Q: What does r2SCAN meta-GGA give for Zr incorporated on the Hf sublattice in rhombohedral Hf2Mn3Ga (No. 166) (1 in 8)?
A: The DOS within ~0.4 eV of EF is 0.940 states/eV per atom.

Q: What does HSE06 hybrid DFT give for In6NSbP2As2 (Cm) (remark: doubtful: it includes the strain energy of another functional's geometry)?
A: The enthalpy of mixing ΔH_mix from the Cm end members In6NP3As2 and In6NSb3As2 is 20.21 meV per atom.

Q: What does PET-OMat-S (machine-learned potential) give for monoclinic Na2CaBr4 (No. 12)?
A: The V/N is 31.7 Å³/atom.

Task: estimate the r2SCAN+D3(BJ) result for a neutral O vacancy in rhombohedral Sr2YAsO6 (No. 148) (30-atom cell, from the pure elements).
Answer: formation enthalpy 4.83 eV

Task: estimate the HSE06+D3(BJ) result for a free-standing 2D crystal of trigonal HfSTe (No. 156) (3 layers).
Answer: ionization potential 4.92 eV

Q: What does HSE06 hybrid DFT give for a neutral Sc vacancy (8-fold site) in monoclinic Sc4BiAs2 (No. 11) (28-atom cell)?
A: The DOS within ~0.4 eV of EF is 0.490 states/eV per atom.

Task: estimate the PET-MAD-S 1.6 (machine-learned potential) result for Zr2Pt2AlBi (I-42d).
Answer: isotropic shear modulus μ (Hill approximation) 46.68 GPa, E_Hill 125.1 GPa, elastic stiffness coefficient c11 190.1 GPa, elastic stiffness coefficient c12 102.3 GPa, elastic stiffness coefficient c13 98.33 GPa and elastic stiffness coefficient c33 196.5 GPa

Task: estimate the r2SCAN+rVV10 result for Pt incorporated on the Ir sublattice in rhombohedral La2Ir3Ga (No. 166) (1 in 12).
Answer: DOS within ~0.4 eV of EF 0.513 states/eV per atom

Q: What does r2SCAN-L give for orthorhombic Ta10Ge5Si (No. 22)?
A: The DOS within ~0.4 eV of EF is 0.376 states/eV per atom.

Task: estimate the HSE06 hybrid DFT result for CaMg3F8 (Immm).
Answer: V/N 12.2 Å³/atom

Task: estimate the r2SCAN meta-GGA result for Fe3CoP4 (Pm).
Answer: DOS within ~0.4 eV of EF 0.344 states/eV per atom, spin polarisation near the Fermi level -23.15 % and maximum site-projected spin moment 0.630 μB

Task: estimate the HSE03+SOC result for the rhombohedral In3Te (11-20) surface (No. 166) (6.2 Å film) (remark: doubtful).
Answer: DOS within ~0.2 eV of EF 0.239 states/eV per atom

Q: What does r2SCAN+SOC give for As incorporated on the Sc sublattice in thortveitite-type Sc2Ge2O7 (1 in 6)?
A: The calculated largest gap near EF is 4.222 eV and the calculated energy of the lowest unoccupied state relative to the highest occupied state is 4.222 eV.

Task: estimate the r2SCAN meta-GGA result for the (101) surface of Ti2Rh4Ni2B (I4/mmm) (13.2 Å film).
Answer: nearest-neighbor distance averaged over all atoms 2.118 Å, vertical distance between the film's topmost and bottommost nuclei 11.12 Å and shortest nearest-neighbor distance 1.907 Å

Task: estimate the vdW-DF3-opt2 result for tetragonal Ga2PAs (No. 123).
Answer: V/N 18.2 Å³/atom

Q: What does HISS give for the tetragonal VMo4Ir5 (110) surface (No. 123) (7.7 Å film) (remark: doubtful: it includes the strain energy of another functional's geometry)?
A: The E_surf is 3.72 J/m².

Task: estimate the r2SCAN meta-GGA result for a (100)-oriented film of BaPdGe3 (about 9 Å thick).
Answer: E_vac − EF 3.67 eV

Q: What does HSE06+D3 give for a free-standing 2D crystal of monoclinic MgMoO4 (No. 15) (2 layers)?
A: The nearest-neighbor distance averaged over all atoms is 1.825 Å, the geometric thickness (center to center of the outermost atoms) is 10.65 Å and the average layer-to-layer distance is 6.266 Å.

Q: What does r2SCAN meta-GGA give for tetragonal Sr2MnPt3Si4 (No. 115)?
A: The DOS within ~0.4 eV of EF is 0.426 states/eV per atom, the spin polarisation near the Fermi level is 0.39 % and the maximum site-projected spin moment is 3.524 μB.

Task: estimate the HSE06 hybrid DFT result for tetragonal BaCrO4 (No. 88).
Answer: unit cell dimension a 5.343 Å and cell length c 13.23 Å

Task: estimate the DFT-LDA result for the (010) surface of MgPb2S3 (Immm) (11.5 Å film).
Answer: calculated minimum direct energy gap 1.426 eV

Q: What does DFT (PBEsol) give for Gd incorporated on the vanadium sublattice in orthorhombic CaV2O5 (No. 59) (1 in 8)?
A: The calculated largest gap near EF is 1.475 eV and the calculated energy of the lowest unoccupied state relative to the highest occupied state is 0.000 eV.

Task: estimate the HSE06 hybrid DFT result for the orthorhombic TaAlB (100) surface (No. 63) (8.2 Å film).
Answer: calculated band gap 0.00 eV

Task: estimate the HISS result for monoclinic Rb3NbSeSTe2 (No. 8).
Answer: effective mass of electrons 0.99 mₑ

Q: What does DFT (PBEsol) give for monoclinic Nb2Te3 (No. 11)?
A: The θD^el is 270.2 K.

Task: estimate the DFT (PBEsol) result for a (101)-oriented film of Co3Ni2Al5 (about 11 Å thick ({510} on the underlying cubic axes), with In for the outermost Al).
Answer: net magnetic moment μ 0.10 μB/atom

Q: What does r2SCAN meta-GGA give for Ge incorporated on the As sublattice in monoclinic Sc4AsS2 (No. 11) (1 in 4)?
A: The DOS within ~0.4 eV of EF is 0.562 states/eV per atom.

Task: estimate the TASK result for the (110) surface of wolframite-type ScTaO4 (P2/c) (3.7 Å film).
Answer: conduction band minimum below the vacuum level 2.18 eV

Q: What does r2SCAN+SOC give for a neutral Al vacancy in ZrGaAl2 (I4/mmm) (36-atom cell, from the pure elements) (remark: doubtful: it includes the strain energy of another functional's geometry)?
A: The formation enthalpy is 2.64 eV.

Q: What does r2SCAN+rVV10 give for C incorporated on the B sublattice in hexagonal TiMoB4 (No. 191) (1 in 16)?
A: The DOS within ~0.4 eV of EF is 0.355 states/eV per atom.

Q: What does HSEsol give for orthorhombic Ba4Mg3ZnGe4 (No. 44) (remark: doubtful: it includes the strain energy of another functional's geometry)?
A: The enthalpy of mixing ΔH_mix from the P63/mmc end members BaZnGe and BaMgGe is 10.38 meV per atom.

Task: estimate the optB86b-vdW result for a neutral Mg-on-In antisite defect in trigonal Mg3La3AuIn2 (No. 157) (27-atom cell, from the pure elements) (remark: doubtful: it includes the strain energy of another functional's geometry).
Answer: formation enthalpy 1.33 eV